ScBa2O3F in I4mm | r2SCAN meta-GGA (remark: signs depend on the cell's orientation) | piezoelectric stress coefficient (e15) -0.11 C/m² | piezoelectric stress coefficient (e31) 0.02 C/m² | piezoelectric stress coefficient (e33) -1.27 C/m²
CaWON2 in P1 | r2SCAN meta-GGA (remark: signs depend on the cell's orientation) | piezoelectric stress coefficient (e31) -1.56 C/m² | piezoelectric stress coefficient (e32) -2.54 C/m² | piezoelectric stress coefficient (e33) -4.65 C/m² | piezoelectric stress coefficient (e34) 0.47 C/m² | piezoelectric stress coefficient (e35) -0.80 C/m² | piezoelectric stress coefficient (e36) -0.51 C/m²
Cu2CdGeSe3S in Cm | r2SCAN meta-GGA (remark: signs depend on the cell's orientation) | piezoelectric stress coefficient (e11) -0.01 C/m² | piezoelectric stress coefficient (e12) 0.02 C/m² | piezoelectric stress coefficient (e13) 0.02 C/m² | piezoelectric stress coefficient (e15) -0.11 C/m² | piezoelectric stress coefficient (e24) 0.16 C/m² | piezoelectric stress coefficient (e26) 0.03 C/m²
wurtzite CdS in P63mc | r2SCAN+rVV10 and r2SCAN (remark: signs depend on the cell's orientation) | piezoelectric stress coefficient (e15) -0.22 C/m² | piezoelectric stress coefficient (e31) -0.27 C/m² | piezoelectric stress coefficient (e33) 0.50 C/m²; vs measured: piezoelectric coefficient e15 = -0.21 C/m² (wurtzite, computed from measured d and elastic constants), piezoelectric coefficient e31 = -0.244 C/m² (298 K), piezoelectric coefficient e33 = 0.44 C/m² (hexagonal, class 6mm)
TiZnCu2S4 in I-42m | r2SCAN meta-GGA (remark: signs depend on the cell's orientation) | piezoelectric stress coefficient (e14) 0.01 C/m² | piezoelectric stress coefficient (e36) -0.15 C/m²
SnAl2MgO6 in R3 | r2SCAN meta-GGA (remark: signs depend on the cell's orientation) | piezoelectric stress coefficient (e11) -0.13 C/m² | piezoelectric stress coefficient (e14) 0.07 C/m² | piezoelectric stress coefficient (e15) 0.42 C/m² | piezoelectric stress coefficient (e22) 0.10 C/m² | piezoelectric stress coefficient (e31) 0.37 C/m² | piezoelectric stress coefficient (e33) 1.44 C/m²
Be3ZnSe4 in P-43m | r2SCAN meta-GGA (remark: signs depend on the cell's orientation) | piezoelectric stress coefficient (e14) -0.18 C/m²
Al2MgSi6O16 in P1 | r2SCAN meta-GGA (remark: signs depend on the cell's orientation) | piezoelectric stress coefficient (e21) -0.06 C/m² | piezoelectric stress coefficient (e22) -0.14 C/m² | piezoelectric stress coefficient (e23) 0.02 C/m² | piezoelectric stress coefficient (e24) 0.03 C/m² | piezoelectric stress coefficient (e25) 0.05 C/m² | piezoelectric stress coefficient (e26) 0.05 C/m²
MoLaN3 in R3c | r2SCAN meta-GGA (remark: signs depend on the cell's orientation) | piezoelectric stress coefficient (e15) -5.66 C/m² | piezoelectric stress coefficient (e22) -0.13 C/m² | piezoelectric stress coefficient (e31) -1.59 C/m² | piezoelectric stress coefficient (e33) -3.77 C/m²
CuHo3GeS7 in P6_3 | r2SCAN meta-GGA (remark: signs depend on the cell's orientation) | piezoelectric stress coefficient (e14) -0.08 C/m² | piezoelectric stress coefficient (e15) -0.28 C/m² | piezoelectric stress coefficient (e31) -0.29 C/m² | piezoelectric stress coefficient (e33) 1.69 C/m²
Ca5B3O9F in Cm | r2SCAN meta-GGA (remark: signs depend on the cell's orientation) | piezoelectric stress coefficient (e31) 0.38 C/m² | piezoelectric stress coefficient (e32) 0.37 C/m² | piezoelectric stress coefficient (e33) 0.09 C/m² | piezoelectric stress coefficient (e35) 0.10 C/m²
ZnHgSe2 in Pna2_1 | r2SCAN+rVV10 and r2SCAN (remark: signs depend on the cell's orientation) | piezoelectric stress coefficient (e15) 0.17 C/m² | piezoelectric stress coefficient (e24) 0.16 C/m² | piezoelectric stress coefficient (e31) 0.23 C/m² | piezoelectric stress coefficient (e32) 0.24 C/m² | piezoelectric stress coefficient (e33) -0.29 C/m²
ZrCu4Te4 in I-42m | r2SCAN+rVV10 and r2SCAN (remark: signs depend on the cell's orientation) | piezoelectric stress coefficient (e14) 0.01 C/m² | piezoelectric stress coefficient (e36) -0.02 C/m²
LiNa2K3TeO6 in Cc | r2SCAN meta-GGA (remark: signs depend on the cell's orientation) | piezoelectric stress coefficient (e11) -0.26 C/m² | piezoelectric stress coefficient (e12) -0.08 C/m² | piezoelectric stress coefficient (e13) -0.03 C/m² | piezoelectric stress coefficient (e15) 0.05 C/m² | piezoelectric stress coefficient (e24) -0.07 C/m² | piezoelectric stress coefficient (e26) -0.18 C/m²
Na2S4O6·2H2O in C2 | r2SCAN meta-GGA (remark: signs depend on the cell's orientation) | piezoelectric stress coefficient (e34) 0.12 C/m² | piezoelectric stress coefficient (e36) -0.09 C/m²
Sr2ZnSbP in Cmc21 | r2SCAN+rVV10 and r2SCAN (remark: signs depend on the cell's orientation) | piezoelectric stress coefficient (e15) -0.02 C/m² | piezoelectric stress coefficient (e24) -0.17 C/m² | piezoelectric stress coefficient (e31) 0.11 C/m² | piezoelectric stress coefficient (e32) -0.23 C/m² | piezoelectric stress coefficient (e33) 0.02 C/m²